Calculated properties

formula; symmetry; method; modulus of elasticity in tension [GPa]
CsIn2Sb2; Immm; r²SCAN+rVV10; 21
Au1 Cu1 Hf2 Zr2; P4/mmm; r2SCAN; 140
Cu2Ta4O11; C2/c; r²SCAN+U; 136
Nb1 O4 Tb1; P2/c; r2SCAN; 186
Bi3 La19 S29 Sr5; P1; r2SCAN; 82
Ni3 Pt1 Zn4; Pmmm; r2SCAN; 185
Mo10 Pb1 Re2 S12 Se4 Th1; P-1; r2SCAN; 125
As2 Ga3 Ge1 Sb1; Imm2; r²SCAN+rVV10; 108